DFT results

When Ag on Mg's site in MgO (space group Fm-3m) (charge +1, spin 1, about Oh symmetry, nucleus: Mg with 6 O at 2.06 to 2.11 Å, 4.25 Å from the atom with the most spin, mean of 6 alike) is calculated with r²SCAN on HSE06 geometries, the ²⁵Mg nuclear quadrupole coupling constant is 0.97 MHz and the atomic spin population (Voronoi partitioning) is 0.009 electrons.